Simulation summary

the reaction Ni(CH2CHCH2)(Cp)* + O* → Ni(Cp)* + CH2CHCH2O* on Ni(111) / harmonic transition-state theory on r2SCAN+rVV10//rev-vdW-DF2 (remark: the same calculation in rev-vdW-DF2 missed its lab check on barriers; the path may rise further; only an estimate, as no saddle converged) / base-10 logarithm of the per-site forward rate constant in s⁻¹ at 200 °C and unit coverages: 9.3 / base-10 logarithm of the per-site forward rate constant in s⁻¹ at 300 °C and unit coverages: 9.8 / base-10 logarithm of the per-site forward rate constant in s⁻¹ at 400 °C and unit coverages: 10.0 / log10(k_rev/s⁻¹) at 300 °C, per site at unit coverages: 1.1
NH3* + O* → NH2* + OH* over Ru(10-15) at an O precoverage of 8.9 per nm², A = 1.35 nm² / harmonic transition-state theory on rev-vdW-DF2 (remark: this method missed its lab check on clean surfaces' barriers; the layer rearranges into a higher form than its reference, and a lower one may exist; the search may have missed a lower arrangement of the layer) / base-10 logarithm of the per-site forward rate constant in s⁻¹ at 200 °C and unit coverages: 0.7 / base-10 logarithm of the per-site forward rate constant in s⁻¹ at 300 °C and unit coverages: 2.9 / base-10 logarithm of the per-site forward rate constant in s⁻¹ at 400 °C and unit coverages: 4.4
the reaction O2* → 2 O* on Rh(211) precovered with 1.7 (EtCp) per nm², 1.78 nm² cell / harmonic transition-state theory on rev-vdW-DF2 (remark: this method missed its lab check on clean surfaces' barriers; it may split as it lands) / base-10 logarithm of the forward reaction rate constant in s⁻¹ at 200 °C: 11.5 / base-10 logarithm of the forward reaction rate constant in s⁻¹ at 300 °C: 11.8 / base-10 logarithm of the forward reaction rate constant in s⁻¹ at 400 °C: 12.0
reaction Hf(NH3)Cp2* → Hf(NH2)Cp2* + H* on Hf/N-terminated HfN(100) / harmonic transition-state theory on rev-vdW-DF2 (remark: this method missed its lab check on barriers; the barrier may be far too high, as the path may not begin at the reactant's lowest pose; DFT didn't follow the whole path) / base-10 logarithm of the forward reaction rate constant in s⁻¹ at 200 °C: 1.7 / base-10 logarithm of the forward reaction rate constant in s⁻¹ at 300 °C: 3.8 / base-10 logarithm of the forward reaction rate constant in s⁻¹ at 400 °C: 5.2 / log10(k_rev/s⁻¹) at 300 °C, per site at unit coverages: -10.2
SiH2* → SiH* + H* on Si/Ti-terminated Ti5Si3(0001) / harmonic transition-state theory on optB88-vdW//rev-vdW-DF2 (remark: the same calculation in rev-vdW-DF2 missed its lab check on barriers; the program warned about an electronic state; the barrier may be too low, as DFT didn't follow the whole path) / base-10 logarithm of the forward reaction rate constant in s⁻¹ at 200 °C: 9.5 / base-10 logarithm of the forward reaction rate constant in s⁻¹ at 300 °C: 10.2 / base-10 logarithm of the forward reaction rate constant in s⁻¹ at 400 °C: 10.7 / log10(k_rev/s⁻¹) at 300 °C, per site at unit coverages: 2.6
SiHCl3* → SiHCl2* + Cl* on Ni/Si-terminated NiSi(111) with 1.3 iPr-amd per nm², 1.54 nm² cell, iPr-amd: N,N'-diisopropylacetamidinate / harmonic transition-state theory on RPBE//rev-vdW-DF2 (remark: a lower path, on which other bonds change too, may exist; the reactant is unbound in this method, so this means little) / base-10 logarithm of the forward reaction rate constant in s⁻¹ at 200 °C: -5.2 / base-10 logarithm of the forward reaction rate constant in s⁻¹ at 300 °C: -2.1 / base-10 logarithm of the forward reaction rate constant in s⁻¹ at 400 °C: 0.1
the reaction CH3* → CH2* + H* on Si-terminated tetragonal MoSi2(112) precovered with 6.5 CH3 per nm², 1.24 nm² cell / harmonic transition-state theory on r2SCAN+rVV10//rev-vdW-DF2 (remark: the same calculation in rev-vdW-DF2 missed its lab check on clean surfaces' barriers; the surface itself rearranges; the layer rearranges into a higher form than its reference, and a lower one may exist; the layer has a lower arrangement that the search missed; may include a further rebuilding of the surface) / base-10 logarithm of the forward reaction rate constant in s⁻¹ at 200 °C: 10.5 / base-10 logarithm of the forward reaction rate constant in s⁻¹ at 300 °C: 10.8 / base-10 logarithm of the forward reaction rate constant in s⁻¹ at 400 °C: 11.1
reaction Cu(Me-amd)* → Cu(CH3NC(CH3)NCH2)* + H* on Al-terminated θ-CuAl2(001) precovered with 6.8 CH3 per nm², 1.46 nm² cell, Me-amd: N,N'-dimethylacetamidinate / harmonic transition-state theory on r2SCAN+rVV10//rev-vdW-DF2 (remark: the same calculation in rev-vdW-DF2 missed its lab check on clean surfaces' barriers; the surface itself rearranges; the layer rearranges into a higher form than its reference, and a lower one may exist; may be too fast, as any rise to the separated fragments isn't counted) / base-10 logarithm of the forward reaction rate constant in s⁻¹ at 200 °C: -5.9 / base-10 logarithm of the forward reaction rate constant in s⁻¹ at 300 °C: -2.6 / base-10 logarithm of the forward reaction rate constant in s⁻¹ at 400 °C: -0.2 / log10(reaction probability per collision from the gas) at 300 °C, site blocking by the layer ignored: 0.0
the reaction H2* → 2 H* on Al-terminated RuAl(100) precovered with 7.4 CH3 per nm², 1.07 nm² cell / harmonic transition-state theory on optB88-vdW//rev-vdW-DF2 (remark: the same calculation in rev-vdW-DF2 missed its lab check on clean surfaces' barriers; a stray imaginary mode, so a lower structure may lie near) / base-10 logarithm of the forward reaction rate constant in s⁻¹ at 200 °C: -1.4 / base-10 logarithm of the forward reaction rate constant in s⁻¹ at 300 °C: 0.4 / base-10 logarithm of the forward reaction rate constant in s⁻¹ at 400 °C: 1.7
elementary step MoOF4* → MoF4* + O* on F-covered Mo(110) with 10.7 preadsorbed F atoms per nm², A = 1.12 nm² / harmonic transition-state theory on optB88-vdW//rev-vdW-DF2 (remark: the same calculation in rev-vdW-DF2 missed its lab check on clean surfaces' barriers; the layer rearranges into a higher form than its reference, and a lower one may exist; an adsorbed state may be short-lived; the layer has a lower arrangement that the search missed; the barrier may be far too high, as the top wasn't joined to the reactant; no saddle, as the path falls straight to the products; may be too fast, as any rise to the separated fragments isn't counted) / base-10 logarithm of the forward reaction rate constant in s⁻¹ at 200 °C: 8.3 / base-10 logarithm of the forward reaction rate constant in s⁻¹ at 300 °C: 9.1 / base-10 logarithm of the forward reaction rate constant in s⁻¹ at 400 °C: 9.6
reaction ScCp2Cl* + SiCl3* → ScCp2* + SiCl4* on Sc/Si-terminated ScSi(010) (axes c < a < b) / harmonic transition-state theory on RPBE//rev-vdW-DF2 (remark: the path's real top is probably higher; only an estimate, as no saddle converged; a reactant or product has no intact minimum) / base-10 logarithm of the per-site forward rate constant in s⁻¹ at 200 °C and unit coverages: -5.1 / base-10 logarithm of the per-site forward rate constant in s⁻¹ at 300 °C and unit coverages: -2.1 / base-10 logarithm of the per-site forward rate constant in s⁻¹ at 400 °C and unit coverages: 0.1
surface reaction Ti(CH3)Cl3_ad → Ti(CH2)Cl3_ad + H_ad on Si-precovered, Si-terminated C54-TiSi2(111) (8.8 Si_ad nm⁻²), A = 1.36 nm² / harmonic transition-state theory on RPBE//rev-vdW-DF2 (remark: only an estimate, as no saddle converged; may be too fast, as any rise to the separated fragments isn't counted; the reactant is unbound in this method, so this means little) / base-10 logarithm of the forward reaction rate constant in s⁻¹ at 200 °C: 3.1 / base-10 logarithm of the forward reaction rate constant in s⁻¹ at 300 °C: 4.6 / base-10 logarithm of the forward reaction rate constant in s⁻¹ at 400 °C: 5.6
loss of one O atom from adsorbed OCHCH2CO to the Ir(100) surface, leaving CHCH2CO* and O* / harmonic transition-state theory on r2SCAN+rVV10//rev-vdW-DF2 (remark: the same calculation in rev-vdW-DF2 missed its lab check on barriers) / base-10 logarithm of the forward reaction rate constant in s⁻¹ at 200 °C: 6.7 / base-10 logarithm of the forward reaction rate constant in s⁻¹ at 300 °C: 7.8 / base-10 logarithm of the forward reaction rate constant in s⁻¹ at 400 °C: 8.6 / log10(k_rev/s⁻¹) at 300 °C, per site at unit coverages: 4.9
cleavage of CH3NH* into CH3N* and H* on Al/Cu-terminated η2-CuAl(001) (setting with b shortest and a longest) / harmonic transition-state theory on rev-vdW-DF2 (remark: this method missed its lab check on barriers) / base-10 logarithm of the forward reaction rate constant in s⁻¹ at 200 °C: 0.1 / base-10 logarithm of the forward reaction rate constant in s⁻¹ at 300 °C: 2.5 / base-10 logarithm of the forward reaction rate constant in s⁻¹ at 400 °C: 4.2 / log10(k_rev/s⁻¹) at 300 °C, per site at unit coverages: 6.5
Al(CH2CHCH2)I2(ads) → Al(CH2CHCH2)I(ads) + I(ads) on Al-terminated NiAl(100) / harmonic transition-state theory on optB88-vdW//rev-vdW-DF2 (remark: the same calculation in rev-vdW-DF2 missed its lab check on barriers) / base-10 logarithm of the forward reaction rate constant in s⁻¹ at 200 °C: 11.4 / base-10 logarithm of the forward reaction rate constant in s⁻¹ at 300 °C: 11.6 / base-10 logarithm of the forward reaction rate constant in s⁻¹ at 400 °C: 11.7 / log10(k_rev/s⁻¹) at 300 °C, per site at unit coverages: 10.3 / log10 of the reactive uptake coefficient per gas-surface collision at T = 300 °C: 0.0
H transfer to the surface (SiH3N(CH3)2* → SiH2N(CH3)2* + H*) on the Si-terminated NbSi2(10-12) slab with a preadsorbed F layer of 16.3 atoms nm⁻², A = 1.53 nm² / harmonic transition-state theory on RPBE//rev-vdW-DF2 (remark: the surface itself rearranges; it may split as it lands; the layer has a lower arrangement that the search missed; the layer rearranges into a higher form than its reference, and a lower one may exist; may include a further rebuilding of the surface; may be too fast, as any rise to the separated fragments isn't counted) / base-10 logarithm of the forward reaction rate constant in s⁻¹ at 200 °C: -1.8 / base-10 logarithm of the forward reaction rate constant in s⁻¹ at 300 °C: 0.6 / base-10 logarithm of the forward reaction rate constant in s⁻¹ at 400 °C: 2.3